wurtzite AlN [P6₃mc, No. 186], Nᵢ, net charge +3 e | r²SCAN | q_Bader(Al) averaged over 2 atoms 3.0 Å from the defect center: 2.41 e | Bader atomic charge at a single Al site (distance to defect centre: 3.1 Å): 2.39 e | q_Bader(N) averaged over 3 atoms 3.2 Å from the defect center: -2.39 e | Bader atomic charge at a single Al site (distance to defect centre: 3.2 Å): 2.40 e | Bader atomic charge at a single N site (distance to defect centre: 4.4 Å): -2.44 e
amorphous Al₂O₃ surface at a coverage of 7.2 F atoms per nm², surface Al atom (bonded to 4 O; 2.7 Å below the surface's top heavy atom) | r2SCAN on r2SCAN+rVV10 geometries (remark: one small patch, and a learned potential made the glass; the surface is metastable, as it has a lower form) | ground-state QTAIM charge of Al: 2.49 e | Q_Bader of Al (final state, incl. core-hole charge): 2.94 e
bare NiAl (110) substrate, surface Al atom (bonded to 6 Ni and 4 Al, and to C of the adsorbate; level with the adsorbate-free surface's top heavy atom) beside reacted InMe3 (split into C2H6In (on Al and Ni) and CH3 (on Al and Ni)), coverage = 1.08/nm2 | r2SCAN on r2SCAN+rVV10 geometries (remark: other products may be lower) | ground-state QTAIM charge of Al: 1.79 e | Q_Bader of Al (final state, incl. core-hole charge): 0.30 e
bare MgO (100) substrate, Al atom (bonded to 3 Cl, and to O of the surface) of intact adsorbed AlCl3, coverage = 0.71/nm2 | r2SCAN on r2SCAN+rVV10 geometries | ground-state QTAIM charge of Al: 2.40 e | Q_Bader of Al (final state, incl. core-hole charge): 2.63 e | change in adsorbate Bader electron population from the ground state to the core-hole state (overestimates electron transfer): 0.21
TiB₂ [P6/mmm, No. 191], Al diffusion by exchange with a vacancy, on the Ti sublattice, in a pair with one Ti vacancy | r²SCAN | Bader charge on Al at the saddle point: 2.27 e | magnetic moment of Al at the transition state: 0.0 μB | relaxation volume ΔV_rel at the transition state: 3.9 Å^3 | minimum Al-B distance at the transition state: 2.22 Å | minimum Al-Ti distance at the transition state: 2.56 Å
extra aluminum atom in a borosilicate glass with four B to 15 Si atoms, charge q = 0, average of all cells | r²SCAN (remark: the glass is a bond-switching model) | Bader charge of aluminum (Al) at the saddle point of the diffusion hop: 1.31 e | saddle-point net spin moment for migration: 1 μB | NN distance of Al (migration transition state, TS): 1.83 Å | network deformation energy of the glass in the activated state of the diffusion hop: 5.90 eV
bare RuAl (110) substrate, surface Al atom (bonded to 6 Ru and 2 Al, and to O of the adsorbate; level with the adsorbate-free surface's top heavy atom; one of 2 alike) beside reacted H2O2 (split into 2 × OH (on Al and Ru)), coverage = 1.00/nm2 | r2SCAN on r2SCAN+rVV10 geometries (remark: other products may be lower) | ground-state QTAIM charge of Al: 1.99 e | Q_Bader of Al (final state, incl. core-hole charge): 0.83 e
amorphous HfO₂ sandwiched between Ti₃AlC(001) electrodes, Al atom (bonded to 7 Ti at 2.73 to 2.89 Å and 2 Hf at 2.76 to 3.02 Å; in the electrode's outer plane) in a stack | r²SCAN (remark: one small model of the interface; the stack's own moments are left out) | ground-state QTAIM charge of Al: -1.34 e
(101)-oriented α-cristobalite SiO₂ with a single-silanol surface concentration of 4.9 × 10¹⁴ cm⁻², Al atom (bonded to C and 2 Cl, and to O of the surface) of intact adsorbed AlMeCl2, coverage = 0.61/nm2 | r2SCAN on r2SCAN+rVV10 geometries | ground-state QTAIM charge of Al: 2.36 e | Q_Bader of Al (final state, incl. core-hole charge): 2.54 e | change in adsorbate Bader electron population from the ground state to the core-hole state (overestimates electron transfer): 0.13
Nb₄N₃ [I4/mmm, No. 139], migration of the Al interstitial | r²SCAN | net atomic charge of Al from Bader analysis, lowest-energy state: 0.74 e | magnetic moment of the aluminum atom in the minimum-energy configuration: 0.0 μB | relaxation volume in the lowest-energy state: 14.0 Å^3 | shortest Al-Nb distance in the lowest-energy state: 2.36 Å
TaN [P-6m2], Al migration by the vacancy mechanism, on N's site, paired with a vacancy of N | r²SCAN | net atomic charge of Al from Bader analysis, lowest-energy state: 1.55 e | magnetic moment of the aluminum atom in the minimum-energy configuration: 0.0 μB | relaxation volume in the lowest-energy state: 13.6 Å^3 | shortest Al-Ta distance in the lowest-energy state: 2.34 Å | shortest Al-N distance in the lowest-energy state: 2.94 Å
added Al atom in a-Si₄O₅N₂, charge state +3, averaged over the lowest-energy site in each cell | r²SCAN (remark: a learned potential made the glass) | Bader effective charge of Al, positive for electron loss: 2.53 e | total magnetic moment: 0 μB